{"compound": "monoclinic MoVS₄", "space_group": "C2/m", "system": "two-dimensional crystal, number of layers: 1", "method": "r2SCAN+D3(BJ)", "cleavage energy [J/m2]": 0.48}
{"compound": "SrWO4", "space_group": "C2/c", "system": "Rh substituting for W, 1 in 4", "method": "MS-B86bl", "remark": "doubtful: it includes the strain energy of another functional's geometry", "substitution energy [eV]": 8.26}
{"compound": "PtGaAl4", "space_group": "I41/amd", "system": "(110) surface, 4.2 Å film", "method": "DFT (LDA)", "density of states within about 0.2 eV of the Fermi level [states/eV per atom]": 0.389}
{"compound": "hexagonal Mn₃Fe₂Si₃", "space_group": "P6₃/mcm", "system": "Cd atom occupying a Mn lattice site (CdMn), 1-in-12 replacement", "method": "SCAN+rVV10", "density of states within about 0.4 eV of the Fermi level [states/eV per atom]": 0.509, "spin polarisation near the Fermi level [%]": -36.84, "net spin moment of the cell [μB]": 43.12, "largest spin moment on one atom [μB]": 3.252}
{"compound": "tetragonal Nb₃Si₂", "space_group": "P4/mbm", "system": "Ga atom occupying a Nb lattice site (GaNb) (4-fold site), 1-in-18 replacement", "method": "DFT-r2SCAN", "density of states within about 0.4 eV of the Fermi level [states/eV per atom]": 0.471}
{"compound": "beta-sodium azide", "system": "O atom occupying a N lattice site (ON) (4-fold site), 1-in-39 replacement", "method": "BEEF-vdW", "net spin moment of the cell [μB]": 1, "largest spin moment on one atom [μB]": 0.354}
{"compound": "trigonal germanium monotelluride", "space_group": "P3m1", "system": "two-dimensional crystal, 2-layer", "method": "HSE03+SOC", "remark": "doubtful: this k-mesh is coarse for a metal", "electron affinity [eV]": 4.03, "experiment": "GeTe (R3m): electron affinity = 4.2 eV (2e+20 carriers per cm³, from Al-Al2O3-GeTe junction, tunnelling)"}
{"compound": "(110) tetragonal NbVRu₂ surface", "space_group": "P4/mmm", "system": "slab thickness = 6.2 Å", "method": "HISS", "computed band gap [eV]": 0.00}
{"compound": "tetragonal Nb₃VRu₄", "space_group": "P4/mmm", "system": "neutral vanadium monovacancy (v_V), 32-site supercell", "method": "DFT-HSE06", "density of states within about 0.4 eV of the Fermi level [states/eV per atom]": 0.639}
{"compound": "monoclinic CoNi₇Si₂Ge₂", "space_group": "Pm", "system": "Al atom occupying a Si lattice site (AlSi) (next to 10 Ni), 1-in-4 replacement", "method": "DFT-PBEsol", "substitution energy [eV]": 0.22}
{"compound": "(110) tetragonal InAu₂Sb surface", "space_group": "P4/mmm", "system": "slab thickness = 8.4 Å", "method": "DFT-PBEsol", "surface energy [J/m2]": 0.46}
{"compound": "D022 niobium trialuminide", "space_group": "I4/mmm", "system": "Hf atom occupying an Al lattice site (HfAl) (site 1 of 2), 1-in-27 replacement", "method": "r2SCAN+D3(BJ)-ATM+SOC", "substitution energy [eV]": 0.94}